DFT results

[rev-vdW-DF2] (101)-oriented alpha-cristobalite SiO2 with 4.9 Q3 Si-OH surface sites per nm², band of the O-H stretch of weakly hydrogen-bonded OH bonded to Si (the lower in wavenumber of 2 such; one mode per cell) at the reacting site before the step O-H* + SiH2I2 → O-SiH2I* + HI, cell area 1.6 nm² (remark: such values missed their lab check in r2SCAN+rVV10): harm. freq. = 3540 cm⁻¹